DFT results

## reaction Ti(CH3)* + H* → Ti* + CH4* on Si-terminated TiSi(210) (axes b < c < a)
RPBE//rev-vdW-DF2 results
remark: this method puts whole depositions too far uphill
reaction energy (each species adsorbed separately): 0.08 eV

## wurtzite AlN (P63mc), Sn on Al's site, charge +1
HSE06 (partly with r2SCAN force constants) + T-matrix results
remark: not checked against measurements; the defect's scattering is probably a little low; a weak resonance can come from the cell's size
resonant phonon-scattering frequency: 4.1 THz